compound & space group & case & functional & remark & result & expt. \\
\hline
AlCuSTe & I2$_{1}$2$_{1}$2$_{1}$, no. 24 & Co at the Al position (CoAl), 1/8 substitution & r2SCAN & - & a-axis lattice constant 5.629 Å; b lattice parameter 5.640 Å; length of lattice vector c 11.30 Å; mean dopant-site bond length (CN = 4) 2.421 Å; relative change in volume per atom -0.780 % & - \\
Al$_{5}$MnRh$_{6}$ (010) surface & Cmmm, no. 65 & slab thickness = 12.6 Å & PBEsol+DMFT & - & maximum PM-phase persistent d-shell moment 3.873 Bohr magnetons; largest instantaneous d-shell magnetic moment 3.990 Bohr magnetons & - \\
YTiIr2Al & I-4m2 & neutral Y vacancy, 25-atom cell & PBEsol & - & mean density of states in a window of roughly ±0.4 eV centred on E$_{F}$ 0.667 states/eV per atom & - \\
AgBC$_{4}$N$_{4}$ & P$\bar{4}$3m, no. 215 & Zn at the N position (ZnN), 1/16 substitution & r2SCAN+D3(BJ) & doubtful: it includes the strain energy of another functional's geometry & ΔE$_{sub}$ 4.95 eV & - \\
Al$_{3}$Ca$_{2}$Rh (10$\bar{1}$0) surface & P6$_{3}$/mmc, no. 194 & slab thickness = 4.8 Å & r2SCAN & - & surface energy per unit area 0.97 J m-2 & - \\
CrKS$_{2}$ & R3m, no. 160 & neutral missing S atom (VS) (site 2 of 2), 28-atom host supercell & r2SCAN & - & net magnetic moment of the simulation cell (spin only) 23 Bohr magnetons; largest on-site spin moment 3.305 Bohr magnetons & - \\
SnV (001) surface & I4/mmm, no. 139 & slab thickness = 14.8 Å & BEEF-vdW & - & mean density of states in a window of roughly ±0.2 eV centred on E$_{F}$ 0.650 states/eV per atom & - \\
stannite Cu2HgSnSe4 & I-42m & - & r2SCAN & - & a-axis lattice constant 5.869 Å; length of lattice vector c 11.47 Å & a = 5.814 Å (tetragonal) \\
MnSeTe & P3m1, no. 156 & 2D slab, 3 layers thick & rVV10 & - & average nearest-neighbor distance 2.583 Å; distance between the outermost atomic planes 15.03 Å; average spacing between adjacent layers 6.016 Å & - \\
BBr$_{2}$O$_{3}$RbZn$_{2}$ & R32, no. 155 & neutral missing B atom (VB), 36-site supercell, all Δμ = 0 relative to the elemental phases & r2SCAN+D3(BJ)-ATM & doubtful: it includes the strain energy of another functional's geometry & defect formation energy 11.16 eV & - \\
C$_{7}$Hf$_{5}$Ti$_{2}$ & P$\bar{1}$, no. 2 & neutral missing Hf atom (VHf) (site 3 of 3), 42-site supercell, all Δμ = 0 relative to the elemental phases & vdW-DF3-opt2 & doubtful: it includes the strain energy of another functional's geometry & defect formation energy 9.22 eV & - \\
Ga$_{5}$InS$_{6}$ & P3m1, no. 156 & Al at the In position (AlIn), 1/4 substitution & rVV10 & - & ΔE$_{sub}$ -1.20 eV & - \\
Al$_{6}$CuRu$_{2}$ & C2/m, no. 12 & - & r2SCAN & - & volume per atom 13.8 Å3/atom & - \\
InN & F$\bar{4}$3m, no. 216 & P at the N position (PN), 1/16 substitution & PBEsol & - & ΔE$_{sub}$ 0.48 eV & - \\
Cr4Fe8AlGa3 & P-43m & - & PBEsol+DMFT & - & maximum PM-phase persistent d-shell moment 2.265 Bohr magnetons; largest instantaneous d-shell magnetic moment 2.747 Bohr magnetons & - \\
NaRhSe2 & R-3m & (11-20) surface, 9.4 Å film & r2SCAN & - & valence band maximum below the vacuum level 4.41 eV & - \\
Ge$_{3}$OTi$_{5}$ & P6$_{3}$/mcm, no. 193 & - & r2SCAN & - & a-axis lattice constant 7.498 Å; length of lattice vector c 5.212 Å & - \\
AuCoIr$_{2}$La$_{6}$ & R3, no. 146 & Pt at the Ir position (PtIr) (next to 1 Co and 6 La), 1/6 substitution & AM05 & doubtful: it includes the strain energy of another functional's geometry & ΔE$_{sub}$ -0.62 eV & - \\
SSeZn$_{2}$ & R3m, no. 160 & - & SevenNet-0+D3(BJ) (machine-learned potential) & - & volume per atom 21.1 Å3/atom & - \\
AgCu$_{7}$ & Fmmm, no. 69 & Co at the Cu position (CoCu) (site 2 of 3), 1/28 substitution & r2SCAN & - & a-axis lattice constant 5.195 Å; b lattice parameter 7.223 Å; length of lattice vector c 10.42 Å; mean dopant-site bond length (CN = 12) 2.568 Å; relative change in volume per atom 0.105 % & - \\
AsCoNi & P$\bar{6}$2m, no. 189 & - & SG4 & - & mean density of states in a window of roughly ±0.2 eV centred on E$_{F}$ 0.772 states/eV per atom & - \\
PtTi$_{2}$ & I4/mmm, no. 139 & Co at the Pt position (CoPt), 1/9 substitution & HSEsol & - & mean density of states in a window of roughly ±0.4 eV centred on E$_{F}$ 0.453 states/eV per atom & - \\
Br$_{6}$Tl$_{2}$Zr & - & (001) thin film, approximately 12 Å thick, indexed in the unit cell of the ordered structure & GW (G₀W₀@PBE) & - & calculated direct band gap 4.704 eV & - \\
CGe$_{2}$ & P2$_{1}$, no. 4 & neutral missing Ge atom (VGe) (next to 4 Ge), 24-atom host supercell & r2SCAN & - & average outward displacement of the defect's nearest neighbors -0.242 Å; greatest distance moved by any host atom 0.362 Å & - \\